Calculated properties

RaSrMgP<sub>2</sub> (Cmc2<sub>1</sub>) | r²SCAN+rVV10 | Bader volume averaged over Ra sites 34.5 Å3 | Bader volume averaged over Sr sites 19.5 Å3 | Bader volume averaged over Mg sites 7.2 Å3 | Bader volume averaged over P sites 42.4 Å3